Computed values

VOF<sub>2</sub>·H<sub>2</sub>O (Cm), bands: r2scan by r²SCAN → bandwidth W of the frontier d band 1.39 eV, largest hopping integral in the frontier d bands 0.180 eV, dimension of the network formed by the dominant hoppings t<sub>ij</sub> 2, energy spread of the frontier d-orbital levels 0.00 eV
CuZnO2 (P-4m2), bands: r2scan by r²SCAN → bandwidth W of the frontier d band 1.60 eV, largest hopping integral in the frontier d bands 0.167 eV, dimension of the network formed by the dominant hoppings t<sub>ij</sub> 2, energy spread of the frontier d-orbital levels 0.00 eV
Sr2CuTiO5 (P4/mmm) by GGA-PBEsol → bandwidth W of the frontier d band 1.24 eV, largest hopping integral in the frontier d bands 0.134 eV, dimension of the network formed by the dominant hoppings t<sub>ij</sub> 2, energy spread of the frontier d-orbital levels 0.00 eV
vanadium molybdenum oxide (VMoO<sub>5</sub>) (P4/nmm), bands: r2scan by r²SCAN → bandwidth W of the frontier d band 1.39 eV, largest hopping integral in the frontier d bands 0.171 eV, dimension of the network formed by the dominant hoppings t<sub>ij</sub> 2, energy spread of the frontier d-orbital levels 0.00 eV
vanadium tungsten oxide (VWO<sub>5</sub>) (P4/n) by GGA-PBEsol → bandwidth W of the frontier d band 1.12 eV, largest hopping integral in the frontier d bands 0.131 eV, dimension of the network formed by the dominant hoppings t<sub>ij</sub> 2, energy spread of the frontier d-orbital levels 0.00 eV
spinel Cu<sub>2</sub>GeO<sub>4</sub> by GGA-PBEsol → bandwidth W of the frontier d band 1.24 eV, largest hopping integral in the frontier d bands 0.127 eV, dimension of the network formed by the dominant hoppings t<sub>ij</sub> 2, energy spread of the frontier d-orbital levels 0.00 eV
Cu(NO3)2 (C2/c) by GGA-PBEsol → bandwidth W of the frontier d band 1.29 eV, largest hopping integral in the frontier d bands 0.153 eV, dimension of the network formed by the dominant hoppings t<sub>ij</sub> 2, energy spread of the frontier d-orbital levels 0.00 eV
copper beryllium oxide (Cu<sub>2</sub>BeO<sub>3</sub>) (I-4m2), bands: r2scan by r²SCAN → bandwidth W of the frontier d band 1.46 eV, largest hopping integral in the frontier d bands 0.159 eV, dimension of the network formed by the dominant hoppings t<sub>ij</sub> 2, energy spread of the frontier d-orbital levels 0.00 eV
cesium copper fluoride (Cs<sub>2</sub>CuF<sub>4</sub>) (I4/mmm), bands: r2scan by r²SCAN → bandwidth W of the frontier d band 1.95 eV, largest hopping integral in the frontier d bands 0.304 eV, dimension of the network formed by the dominant hoppings t<sub>ij</sub> 2, energy spread of the frontier d-orbital levels 1.31 eV
Cu<sub>3</sub>Hg(OH)<sub>6</sub>Cl<sub>2</sub> (R-3m) by GGA-PBEsol → bandwidth W of the frontier d band 1.25 eV, largest hopping integral in the frontier d bands 0.177 eV, dimension of the network formed by the dominant hoppings t<sub>ij</sub> 2, energy spread of the frontier d-orbital levels 0.00 eV